* non-crystalline InGaZnO4, O atom (neighbours Ga at 1.86 Å (which has 4 O), Ga at 1.90 Å (4 O), Ga at 2.00 Å (5 O)), defect-free, quenched sample 4: HSE06 ΔSCF on r²SCAN geometries (remark: not checked against measurements; a learned potential made the glass) core-level O 1s binding-energy shift (relative to its element's mean in the defect-free film) 0.60 eV